DFT results

compound & symmetry & case & method & result \\
\hline
WMoS4 & - & sheet & DFT-LDA & mean distance to the closest neighbouring atom 2.378 Å; thickness between the outermost atoms 3.110 Å; cell parameter a 3.120 Å; lattice parameter b 5.404 Å; ⟨d⟩ from the S site to its 3 NNs 2.379 Å \\
HfTe$_2$ & P-3m1 & (0001) plane strained biaxially by +3.6%, remaining dimensions unchanged & PBE+D3(BJ) & mean distance to the closest neighbouring atom 2.899 Å; distance from hafnium to the closest atom in its first coordination shell 2.899 Å; maximum distance from Hf to its first-shell neighbors 2.899 Å \\
TiTa2AlC2 & P3m1 & +1.12% shear strain between [11-20] and [0001] & DFT (PBEsol) & mean distance to the closest neighbouring atom 2.250 Å; distance from tantalum to the closest atom in its first coordination shell 2.133 Å; maximum distance from Ta to its first-shell neighbors 2.230 Å \\
Si5GeN8 & Cc & +2% biaxial strain in the (001) plane, other dimensions held & r2SCAN meta-GGA & mean distance to the closest neighbouring atom 1.753 Å; distance from nitrogen to the closest atom in its first coordination shell 1.731 Å; maximum distance from N to its first-shell neighbors 1.866 Å \\
SnSSe & - & freestanding sheet, cell parameters taken from WSSe & DFT (PBEsol) & mean distance to the closest neighbouring atom 2.627 Å; thickness between the outermost atoms 3.864 Å; ⟨d⟩ from the Sn site to its 6 NNs 2.681 Å \\
bcc Fe & Im-3m & (001) plane strained biaxially by +3%, remaining dimensions unchanged & DFT (PBE) & mean distance to the closest neighbouring atom 2.505 Å; distance from iron to the closest atom in its first coordination shell 2.505 Å; maximum distance from Fe to its first-shell neighbors 2.505 Å \\
TaNb$_2$VO$_8$ & Cmm2 & (001) plane strained biaxially by -1.5%, remaining dimensions unchanged & r2SCAN meta-GGA & mean distance to the closest neighbouring atom 1.978 Å; distance from vanadium to the closest atom in its first coordination shell 1.980 Å; maximum distance from V to its first-shell neighbors 2.067 Å \\
MgCaCl$_4$ & C2/m & +2% axial strain along [010] at fixed cross-section & PBE+D3(BJ) & mean distance to the closest neighbouring atom 2.559 Å; distance from chlorine to the closest atom in its first coordination shell 2.490 Å; maximum distance from Cl to its first-shell neighbors 2.737 Å \\
AlAgCo & P3m1 & (0001) plane strained biaxially by +2.4%, remaining dimensions unchanged & DFT (PBE) & mean distance to the closest neighbouring atom 2.566 Å; distance from silver to the closest atom in its first coordination shell 2.799 Å; maximum distance from Ag to its first-shell neighbors 2.873 Å \\
In2Al4PAs5 & Cm & on the lattice of Ga2Al4PAs5 & DFT (PBEsol) & mean distance to the closest neighbouring atom 2.402 Å; ⟨d⟩ from the In site to its 4 NNs 2.532 Å \\
MnCa$_3$O$_4$ & C2/m & (010) plane strained biaxially by +1%, remaining dimensions unchanged & DFT (PBEsol) & mean distance to the closest neighbouring atom 2.322 Å; distance from oxygen to the closest atom in its first coordination shell 2.291 Å; maximum distance from O to its first-shell neighbors 2.420 Å \\
AlBN$_2$ & Cm & (001) plane strained biaxially by +1%, remaining dimensions unchanged & DFT (PBE) & mean distance to the closest neighbouring atom 1.598 Å; distance from aluminum to the closest atom in its first coordination shell 1.872 Å; maximum distance from Al to its first-shell neighbors 2.173 Å \\
K1 Mn1 O2 & I-4 & in the unit cell of KCoO$_{2}$ & DFT (PBE) & mean distance to the closest neighbouring atom 2.081 Å; ⟨d⟩ from the Mn site to its 4 NNs 1.869 Å \\
GeSiO$_4$ & Pnc2 & cell parameters taken from SnSiO$_4$ & r2SCAN meta-GGA & mean distance to the closest neighbouring atom 1.856 Å; ⟨d⟩ from the Ge site to its 6 NNs 1.972 Å \\
SnO & - & freestanding sheet, uniaxial strain of +1% parallel to the shortest primitive vector & r2SCAN meta-GGA & mean distance to the closest neighbouring atom 2.220 Å; thickness between the outermost atoms 2.354 Å; distance from tin to the closest atom in its first coordination shell 2.220 Å; maximum distance from Sn to its first-shell neighbors 2.231 Å; transverse in-plane strain ε$_{trans}$ -0.990 % \\
Mo$_2$WNbS$_8$ & Pmm2 & shear strain of +3% between the [100] and [001] directions & r²SCAN+D3(BJ) & mean distance to the closest neighbouring atom 2.402 Å; distance from tungsten to the closest atom in its first coordination shell 2.400 Å; maximum distance from W to its first-shell neighbors 2.423 Å \\
Al$_2$PBr & R3m & cell parameters taken from Ga$_2$PBr & PBE+D3(BJ) & mean distance to the closest neighbouring atom 2.491 Å; average distance from the Al site to its first coordination shell 2.529 Å \\
Ti$_2$SrBaO$_6$ & I4mm & shear strain of +1.5% between the [001] and [100] directions & DFT (PBE) & mean distance to the closest neighbouring atom 2.045 Å; distance from strontium to the closest atom in its first coordination shell 2.675 Å; maximum distance from Sr to its first-shell neighbors 3.055 Å \\
CoMnB & Pnma & cell parameters taken from MnCoP & DFT (PBEsol) & mean distance to the closest neighbouring atom 2.206 Å; ⟨d⟩ from the B site to its 9 NNs 2.328 Å \\
AlB$_3$P$_4$ & P-43m & +1.5% axial strain along [111] at fixed cross-section & DFT (PBEsol) & mean distance to the closest neighbouring atom 2.056 Å; distance from phosphorus to the closest atom in its first coordination shell 2.029 Å; maximum distance from P to its first-shell neighbors 2.246 Å \\
TiHfSe$_2$Te$_2$ & - & freestanding sheet, +2.4% in-plane uniaxial strain perpendicular to the shortest lattice vector, other dimensions fixed & DFT (PBE) & mean distance to the closest neighbouring atom 2.689 Å; thickness between the outermost atoms 3.600 Å; distance from titanium to the closest atom in its first coordination shell 2.619 Å; maximum distance from Ti to its first-shell neighbors 2.802 Å \\
MnPSe3 & R-3 & +4.5% shear strain between [11-20] and [1-100] & rev-vdW-DF2 & mean distance to the closest neighbouring atom 2.310 Å; distance from phosphorus to the closest atom in its first coordination shell 2.214 Å; maximum distance from P to its first-shell neighbors 2.241 Å \\
orthorhombic TaLaO$_4$ & - & (001) plane strained biaxially by +1.5%, remaining dimensions unchanged & DFT-LDA & mean distance to the closest neighbouring atom 2.019 Å; distance from lanthanum to the closest atom in its first coordination shell 2.357 Å; maximum distance from La to its first-shell neighbors 2.975 Å \\
FeB-type TiSi & Pnma & shear strain of +3.6% between the [010] and [100] directions & DFT (PBE) & mean distance to the closest neighbouring atom 2.466 Å; distance from titanium to the closest atom in its first coordination shell 2.538 Å; maximum distance from Ti to its first-shell neighbors 2.768 Å \\
GaInN$_2$ & P-4m2 & shear strain of +5.4% between the [110] and [001] directions & DFT (PBEsol) & mean distance to the closest neighbouring atom 2.005 Å; distance from gallium to the closest atom in its first coordination shell 1.963 Å; maximum distance from Ga to its first-shell neighbors 1.984 Å \\
FeMn$_5$Ge$_2$ & Amm2 & shear strain of +1.5% between the [100] and [010] directions & DFT (PBEsol) & mean distance to the closest neighbouring atom 2.470 Å; distance from manganese to the closest atom in its first coordination shell 2.446 Å; maximum distance from Mn to its first-shell neighbors 2.647 Å \\
Pt$_2$WO$_6$ & - & freestanding sheet & DFT (PBEsol) & mean distance to the closest neighbouring atom 2.000 Å; thickness between the outermost atoms 2.434 Å; cell parameter a 5.125 Å; ⟨d⟩ from the O site to its 3 NNs 2.103 Å \\
SnGeN$_2$ & P-6m2 & cell parameters taken from ZnGeN$_2$ & rev-vdW-DF2 & mean distance to the closest neighbouring atom 1.883 Å; ⟨d⟩ from the Sn site to its 3 NNs 1.883 Å \\
SrB$_6$ & Pm-3m & cell parameters taken from LaB$_6$ & DFT (PBEsol) & mean distance to the closest neighbouring atom 1.865 Å; ⟨d⟩ from the Sr site to its 24 NNs 3.038 Å \\
BiSbBr$_6$ & - & freestanding sheet & DFT (PBEsol) & mean distance to the closest neighbouring atom 2.816 Å; thickness between the outermost atoms 3.303 Å; cell parameter a 7.115 Å; ⟨d⟩ from the Br site to its 2 NNs 2.838 Å \\
TiZrHfTe$_6$ & P3m1 & (0001) plane strained biaxially by +1.5%, remaining dimensions unchanged & PBE+D3(BJ) & mean distance to the closest neighbouring atom 2.848 Å; distance from hafnium to the closest atom in its first coordination shell 2.870 Å; maximum distance from Hf to its first-shell neighbors 2.870 Å \\
Si$_5$C$_3$Ge$_2$ & R3m & shear strain of +1.12% between the [0001] and [1-100] directions & DFT (PBEsol) & mean distance to the closest neighbouring atom 1.991 Å; distance from germanium to the closest atom in its first coordination shell 2.301 Å; maximum distance from Ge to its first-shell neighbors 2.402 Å \\